Simulation summary

gaseous Pt(OH)(acac), name: (acetylacetonato)(hydroxo)platinum by ωB97X-D3(BJ) -> Hirshfeld charge q(Pt) 0.37 e, sum of Hirshfeld atomic charges over the OH ligand -0.26 e, Hirshfeld charge on the 2,4-pentanedionato ligand -0.10 e